AuAg3(0001) slab (P63/mmc, No. 194), 9.4 Å thick film / LDA (remark: doubtful: it includes the strain energy of another functional's geometry) / surface energy 1.1 J/m²
Li3Cl2I(100) slab (I4/mmm, No. 139), 7.8 Å thick film / PET-OMAD-S (machine-learned potential) / surface energy 0.2 J/m²
orthorhombic MnP (Pnma), (100) surface, 10.4 Å film / PBE / surface energy 2.4 J/m²
CaF2-type nickel disilicide(111) slab, 12.4 Å thick film / RPBE (remark: doubtful: it includes the strain energy of another functional's geometry) / surface energy 0.9 J/m²
B3 beryllium sulfide(110) slab, 10.3 Å thick film / PET-MAD-S 1.6+D3(BJ) (machine-learned potential) / surface energy 0.9 J/m²
In2GaNAs2(100) slab (Imm2, No. 44), 5.9 Å thick film / r2SCAN (remark: doubtful: it includes the strain energy of another functional's geometry) / surface energy 0.5 J/m²
NiCoPd (P3m1), (11-20) surface, 3.9 Å film / MACE-MPA-0 (machine-learned potential) / surface energy 1.9 J/m²
Li3Al2(10-11) slab (R-3m, No. 166), 11.1 Å thick film / PBEsol / surface energy 0.9 J/m²
KCl (potassium chloride), (001) surface, 15.6 Å thick film / WC (remark: doubtful: it includes the strain energy of another functional's geometry) / surface energy 0.1 J/m² [experimental value: surface energy 0.11 J/m² (single crystal, (001) face, 298 K, in air, cleavage)]
RuCoAl2 (P21), (100) surface, 9.3 Å film / PBE (remark: doubtful: it includes the strain energy of another functional's geometry) / surface energy 2.7 J/m²
rocksalt cadmium oxide(001) slab, 4.7 Å thick film / PBEsol / surface energy 0.7 J/m² [experimental value: CdO (Fm-3m): mean surface energy 0.5 J/m² (rough surface enthalpy from heat of dissolution of powder, heat of solution calorimetry)]
TlAlPAs (P3m1), (11-20) surface, 8.2 Å film / optB88-vdW (remark: doubtful: it includes the strain energy of another functional's geometry) / surface energy 0.6 J/m²